First-principles data

At the PET-OMat-S (machine-learned potential) level, ZrAl [Cmcm, #63] (at the lattice parameters of ZrSi) (remark: without LO-TO splitting) shows a highest phonon wavenumber at q = 0 (without LO–TO splitting) of 464 cm-1. At the r2SCAN+D3(BJ)-ATM level, K2MgSnS4 [I-42m, #121] shows a frequency of the lowest Γ-point optical mode (negative values denote imaginary frequencies) of 90.30 cm-1, an average electronic part of the relative permittivity of 4.214, a zero-frequency electronic refractive index (directional average) of 2.053 and a Δn (n_e − n_o) of 0.147.